DFT results

Formula  Case  Method  Number of vacant N sites left  Number of vacant Si sites left  Number of atoms left out of place (interstitial, shifted or on another element's site)  Number of atoms that took a like atom's site  Final distance of the struck atom from its site [Å]
Si3N4  recoiling N atom, β-Si3N4 structure, on a threefold axis, bonded to 3 Si, 182-atom cell at 0 K, kicked along [-0.96 1 -0.04 0.97], 15° from pointing at a bonded neighbour, on a line that passes 0.5 Å from the Si atom 1.7 Å ahead, one trajectory after a recoil of 42.8 eV  r2SCAN molecular dynamics  1  0.00  1  0.00  2.1